First-principles data

With r²SCAN, we obtain for the titanium molybdenum gallium carbide Ti3MoGa2C2 in P3m1, #156 a heat of formation of -0.72 eV per atom.